Calculated properties

| compound | symmetry | case | functional | result | lab value |
|---|---|---|---|---|---|
| Sr3Fe2O5Cl2 | I4/mmm | - | r2SCAN+rVV10 | density 4.77 g/cm³; cohesive energy 5.32 eV/atom | - |
| Cu3Au-type Pt$_3$Pb | - | spin polarization neglected | r2SCAN | density 19.19 g/cm³; cohesive energy 5.08 eV/atom; states at Fermi level 0.29 per eV per atom | - |
| Ca$_4$PtSb$_2$ | P4/mmm | - | PBE | density 4.81 g/cm³; energy above competing phases 82 meV/atom; cohesive energy 3.55 eV/atom; states at Fermi level 0.16 per eV per atom | - |
| Ti$_2$NiSb$_6$ | I4/m | - | r2SCAN | density 7.71 g/cm³; cohesive energy 3.43 eV/atom; states at Fermi level 0.59 per eV per atom | - |
| Na$_5$Li(O$_2$)$_3$ | R3m | - | r2SCAN | density 2.48 g/cm³; energy above competing phases 73 meV/atom; cohesive energy 3.18 eV/atom | - |
| Lu$_2$U$_3$O$_{10}$ | P-1 | - | r2SCAN | density 10.69 g/cm³; cohesive energy 7.31 eV/atom | - |
| NaGdSiS$_4$ | P2$_1$/c | - | r2SCAN | density 3.45 g/cm³; energy above competing phases -15 meV/atom; cohesive energy 4.63 eV/atom | - |
| FeCrO$_3$ | Cmc2$_1$ | - | r2SCAN+U | density 4.94 g/cm³; energy above competing phases 48 meV/atom | FeCrO3 (R-3c): density = 5 g/cm³ |
| Chevrel-phase Mo$_3$S$_4$ | - | - | r2SCAN | density 5.11 g/cm³; energy above competing phases 51 meV/atom; cohesive energy 4.89 eV/atom; states at Fermi level 0.58 per eV per atom | density = 5.2 g/cm³ (X-ray density from lattice parameters) |
| NdHfN$_2$ | R-3m | - | PBE | density 10.38 g/cm³; energy above competing phases -63 meV/atom; states at Fermi level 0.25 per eV per atom | - |
| Fe$_3$Se$_5$S | Pmn2$_1$ | - | r2SCAN | density 6.87 g/cm³; cohesive energy 3.61 eV/atom | - |
| SrNb2O6 | Amm2 | - | r2SCAN | density 4.93 g/cm³; energy above competing phases 40 meV/atom; cohesive energy 6.61 eV/atom | SrNb2O6 (monoclinic, P21/c): density = 5.11 g/cm³ (298 K) |